Simulation summary

[DFT-r2SCAN] tetragonal Zr4CuGe (I422, #97): nearest-neighbour bond length d(Cu–Ge) = 2.72 angstrom, nearest-neighbour bond length d(Zr–Cu) = 2.83 angstrom
[r2SCAN+rVV10] NaCl-type samarium monobismuthide (remark: metallic, and in good metals electrons carry most of the heat): electronic part of the thermal conductivity (WF law, r2SCAN, 300 K) = 28 W/m·K, B/G = 1.65, P-wave velocity V_P = 3.42 km s⁻¹, transverse sound velocity = 1.98 km s⁻¹, average speed of sound = 2.20 km s⁻¹, characteristic Debye temperature Θ = 205 K, minimum lattice thermal conductivity = 0.40 W/m·K